DFT results

With r²SCAN+rVV10, we obtain for the band of the symmetric Si-H stretch of SiH2 bonded to Ge and Si (one mode per cell) at the reacting site before the step SiH2* → SiH* + H* (bridging neighbouring atoms of two dimers in one row (Si and Ge)) on otherwise clean Si(001)-2×1 (2.4 nm² cell) a mean length of the bonds involved in the stretch of 1.491 Å and a longitudinal Cartesian force constant between the bonded atoms of 16.2 eV/Å².
Calculations on the band of the Si-O stretch of OH bonded to Si (mixed with the bend of OH bonded to Si; motion of the slab's own bonds; 3 modes per cell) at the reacting site before the step O-H* + MoOCl4 → O-MoOCl3* + HCl on α-cristobalite SiO2(101) with 4.9 single silanols per nm² (1.6 nm² cell) with rev-vdW-DF2 yield a mean length of the bonds involved in the stretch of 1.645 Å.